Computed values

We ran MACE-MPA-0 (machine-learned potential) on the (110) CuPtHf2 surface in P4/mmm (4.7 Å thick) and found that its surface energy is 1.45 J/m2.

When an atomically thin sheet of Bi3SbS2TeSe3 in Cm (1 monolayer) is calculated with LDA (remark: doubtful), the ionization potential is 6.17 eV.

We ran GGA-PBEsol on the (010) CuAgS surface in Cmcm (13.5 Å thick) and found that its electron affinity is 4.60 eV.

We ran GGA-PBE on the (001) α-cristobalite GeO2 surface in P4_12_12 (9.1 Å thick) and found that its surface energy is 1.36 J/m2.